Calculated properties

Formula; System; Method; Remark; Ru 3d5/2 XPS peak position on a Fermi-referenced binding-energy scale calibrated with one measured line [eV]; Ruthenium 3d5/2 core-electron binding energy shift (ΔCEBE) from the same level in the substrate [eV]
bare Ru(0001); "surface Ru atom (bonded to 9 Ru, and to O and C of the adsorbate; level with the adsorbate-free surface's top heavy atom; one of 2 alike) beside intact adsorbed CoCp(CO)2, coverage 0.99 per nm²"; PBEsol ΔSCF on r2SCAN+rVV10 geometries; "its lab check passed, but had no case like this; at best metastable, as a reacted form is lower"; 279.92; -0.08